DFT results

## an O vacancy near the interface of HfSiO4 on Si(001), 1.2 Å into the amorphous HfSiO4 from interface 2, the lower (001) face of Si against HfSiO4, at a site bonded to 1 Hf + 1 Si
TASK results
remark: one site in one model; one charge is only metastable; not converged with the cell's size; a lower structure may be missing; the same calculation in HSE06 missed its lab check
(+2/+1) charge transition level above the Si VBM: -0.32 eV
(+2/0) charge transition level above the Si VBM: -0.53 eV